Calculated properties

| crystal | space group | system | functional | remark | result |
|---|---|---|---|---|---|
| clean Ru(0001) | - | reaction TaCl5 → TaCl4* + Cl*, A = 1.01 nm², P = 10 Pa | transition-state theory on r2SCAN+rVV10 | this method missed its lab check on sticking probabilities | log10 of the net turnover frequency in s⁻¹ at 150 °C, neglecting competing reactions 4.1; log10 of the net turnover frequency in s⁻¹ at 250 °C, neglecting competing reactions 4.1; log10 of the net turnover frequency in s⁻¹ at 350 °C, neglecting competing reactions 4.0; log10 of the net turnover frequency in s⁻¹ at 450 °C, neglecting competing reactions 4.0 |
| orthorhombic HfZrO4 (HZO) | Cmmm | W in an interstitial position | r2SCAN meta-GGA | - | Q_Bader(W), q = +6 3.11 e; Q_Bader(W), q = +5 2.76 e; Q_Bader(W), q = +2 1.64 e; Q_Bader(W), q = +1 1.27 e; Q_Bader(W), q = 0 0.97 e; Q_Bader(W), q = -2 0.30 e |
| pristine (0001) facet of α-phase Al2O3 | - | surface O atom (bonded to H and 3 Al; donating an H bond to O; 0.1 Å below the adsorbate-free surface's top heavy atom) beside reacted HCOOH (split into CHO2 (on Al) and H (on O)), adsorbate coverage of 0.73 per nm² | r2SCAN on r2SCAN+rVV10 geometries | other products may be lower | ground-state partial charge on O from Bader analysis -1.60 e; Bader atomic charge q(O) in the core-hole final state, hole charge counted -0.95 e |
| α-quartz SiO2 | P3221 | As on Si's site next to interstitial H, net spin 0 μB at charge 0 and 1 μB at charge -1 | HISS | it has rearranged away from the named sites; one charge is never the lowest (negative U); from an extrapolated curve; such values missed their lab check | structural relaxation energy of the q = -1 state from the atomic positions of the q = 0 state 2.67 eV |